SiCO₄ (P1) by PBEsol => mixing energy relative to SiO₂ and CO₂ in the P1 structure 27.66 meV per atom